- gas-phase electron-impact dissociative ionization SbOF + e⁻ → F⁺ + SbO + 2e⁻: B2GP-PLYP-D3(BJ)//ωB97X-D3(BJ) (remark: not checked against measurements) thermochemical threshold energy at 0 K 21.98 eV
- the gas-phase dissociative electron attachment e⁻ + HfMe3 → HfMe2 + CH3⁻: CCSD(T)//ωB97X-D3(BJ) (remark: not checked against measurements; the spin-orbit correction may lower a closed shell slightly too much) thermochemical threshold energy at 0 K 2.87 eV
- gas-phase dissociative electron attachment e⁻ + EtOH → C2H5⁻ + OH, parent molecule: ethanol: PBE0-D3(BJ)//ωB97X-D3(BJ) (remark: not checked against measurements) thermochemical threshold energy at 0 K 4.23 eV
- loss of F⁻ from HfOF on gas-phase electron attachment to leave neutral HfO: CCSD(T)//ωB97X-D3(BJ) (remark: not checked against measurements) thermochemical threshold energy at 0 K 2.36 eV
- the gas-phase ion-pair formation e⁻ + InH2(NMe2) → InH2⁺ + NMe2⁻ + e⁻: B2GP-PLYP-D3(BJ)//ωB97X-D3(BJ) (remark: not checked against measurements) thermochemical threshold energy at 0 K 8.96 eV
- AlH(SiH$_{3}$)⁻ + H dissociation channel of electron attachment to an isolated AlH$_{2}$(SiH$_{3}$) molecule: r2SCAN-D4//ωB97X-D3(BJ) (remark: not checked against measurements) thermochemical threshold energy at 0 K 1.96 eV
- gas-phase electron-impact dissociative ionization CHBr$_{3}$ + e⁻ → H⁺ + CBr$_{3}$ + 2e⁻: PBE0-D3(BJ)//ωB97X-D3(BJ) thermochemical threshold energy at 0 K 17.42 eV
- gas-phase dissociative electron attachment e⁻ + AsCl2(NEtMe) → AsCl2⁻ + NEtMe: CCSD(T)//ωB97X-D3(BJ) (remark: not checked against measurements; a ground state's spin is unsure) thermochemical threshold energy at 0 K 0.85 eV
- electron-attachment-induced fragmentation of vapor-phase SnH2(OH)2 into SnH(OH)2⁻ and neutral H: ωB97M-V//ωB97X-D3(BJ) (remark: not checked against measurements) thermochemical threshold energy at 0 K 0.69 eV
- the gas-phase dissociative ionization e⁻ + GaMeBr → GaMe + Br⁺ + 2 e⁻: ωB97M-V//ωB97X-D3(BJ) (remark: not checked against measurements) thermochemical threshold energy at 0 K 13.96 eV
- the gas-phase dissociative ionization e⁻ + SnFCl → SnCl + F⁺ + 2 e⁻: ωB97M-V//ωB97X-D3(BJ) (remark: not checked against measurements) thermochemical threshold energy at 0 K 22.50 eV
- e + OsO$_{3}$F → O + OsO$_{2}$F+ + 2e (dissociative ionization, gas phase): r2SCAN-D4//ωB97X-D3(BJ) (remark: not checked against measurements) thermochemical threshold energy at 0 K 14.47 eV
- gas-phase electron-impact dissociative ionization HfOI$_{2}$ + e⁻ → I⁺ + HfOI + 2e⁻: CCSD(T)//ωB97X-D3(BJ) (remark: not checked against measurements; includes a large, rough spin-orbit shift) thermochemical threshold energy at 0 K 13.83 eV
- gas-phase dissociative ionization e⁻ + TiF4(NMe3) → TiF3(NMe3) + F⁺ + 2 e⁻: ωB97M-V//ωB97X-D3(BJ) (remark: not checked against measurements) thermochemical threshold energy at 0 K 22.68 eV
- the gas-phase dissociative ionization e⁻ + SnCl4(SMe2) → SnCl4⁺ + Me2S + 2 e⁻: B2GP-PLYP-D3(BJ)//ωB97X-D3(BJ) (remark: not checked against measurements) thermochemical threshold energy at 0 K 11.80 eV
- loss of F⁻ from MoF$_{4}$(OH) on gas-phase electron attachment to leave neutral MoF$_{3}$(OH): CCSD(T)//ωB97X-D3(BJ) (remark: not checked against measurements; some of this molecule's thresholds have a large triples correction) thermochemical threshold energy at 0 K 0.99 eV
- gas-phase ion-pair formation e⁻ + AlH3(NEtMe2) → AlH3⁻ + NEtMe2⁺ + e⁻: B2GP-PLYP-D3(BJ)//ωB97X-D3(BJ) (remark: not checked against measurements) thermochemical threshold energy at 0 K 8.64 eV
- the gas-phase dissociative ionization e⁻ + PMe2(NCO) → PMe(NCO) + CH3⁺ + 2 e⁻: ωB97M-V//ωB97X-D3(BJ) (remark: not checked against measurements) thermochemical threshold energy at 0 K 12.81 eV
- the gas-phase dissociative ionization e⁻ + CF3SF5 → SF5⁺ + CF3 + 2 e⁻, parent molecule: trifluoromethylsulfur pentafluoride: PBE0-D3(BJ)//ωB97X-D3(BJ) (remark: not checked against measurements) thermochemical threshold energy at 0 K 12.27 eV
- gas-phase dissociative electron attachment e⁻ + Sb(SiMe3)3 → Sb(SiMe3)2⁻ + SiMe3: B2GP-PLYP-D3(BJ)//ωB97X-D3(BJ) (remark: not checked against measurements) thermochemical threshold energy at 0 K 1.08 eV
- gas-phase dissociative electron attachment e⁻ + BMe2Et → BMeEt + CH3⁻: PBE0-D3(BJ)//ωB97X-D3(BJ) (remark: not checked against measurements) thermochemical threshold energy at 0 K 4.35 eV
- gas-phase dissociative electron attachment e⁻ + AlMeI2 → AlI2⁻ + CH3: r2SCAN-D4//ωB97X-D3(BJ) (remark: not checked against measurements) thermochemical threshold energy at 0 K 0.71 eV
- loss of I⁻ from GeHI on gas-phase electron attachment to leave neutral GeH: ωB97M-V//ωB97X-D3(BJ) (remark: not checked against measurements) thermochemical threshold energy at 0 K -0.23 eV
- electron-impact ion-pair formation from gas-phase CH$_{3}$Br giving CH$_{2}$Br⁺ and H⁻: r2SCAN-D4//ωB97X-D3(BJ) (remark: not checked against measurements) thermochemical threshold energy at 0 K 12.15 eV
- gas-phase ion-pair formation e⁻ + PH2(OEt) → PH(OEt)⁺ + H⁻ + e⁻: r2SCAN-D4//ωB97X-D3(BJ) (remark: not checked against measurements) thermochemical threshold energy at 0 K 10.31 eV
- the gas-phase dissociative ionization e⁻ + MoO2Cl(NEt2) → MoOCl(NEt2)⁺ + O + 2 e⁻: r2SCAN-D4//ωB97X-D3(BJ) (remark: not checked against measurements) thermochemical threshold energy at 0 K 13.85 eV
- gas-phase DEA channel CoF(CO)$_{3}$ + e⁻ → CoF(CO)$_{2}$⁻ + CO: r2SCAN-D4//ωB97X-D3(BJ) (remark: not checked against measurements; a ground state's spin is unsure) thermochemical threshold energy at 0 K -0.89 eV
- gas-phase dissociative electron attachment e⁻ + c-C5HF7 → C5F7 (SMILES FC1=[C]C(F)(F)C(F)(F)C1(F)F) + H⁻, parent molecule: 1,3,3,4,4,5,5-heptafluorocyclopentene: ωB97M-V//ωB97X-D3(BJ) (remark: not checked against measurements) thermochemical threshold energy at 0 K 4.37 eV
- the gas-phase dissociative electron attachment e⁻ + SiMe2(NMe2) → SiMe(NMe2) + CH3⁻: r2SCAN-D4//ωB97X-D3(BJ) (remark: not checked against measurements) thermochemical threshold energy at 0 K 2.24 eV
- loss of F⁻ from SnF$_{2}$(OH) on gas-phase electron attachment to leave neutral SnF(OH): CCSD(T)//ωB97X-D3(BJ) (remark: not checked against measurements) thermochemical threshold energy at 0 K -0.66 eV
- e + InH(OH$_{2}$) → H + In(OH$_{2}$)+ + 2e (dissociative ionization, gas phase): CCSD(T)//ωB97X-D3(BJ) (remark: not checked against measurements) thermochemical threshold energy at 0 K 7.62 eV
- gas-phase dissociative ionization e⁻ + GeMe(NMe2) → Ge(NMe2)⁺ + CH3 + 2 e⁻: PBE0-D3(BJ)//ωB97X-D3(BJ) (remark: not checked against measurements) thermochemical threshold energy at 0 K 9.15 eV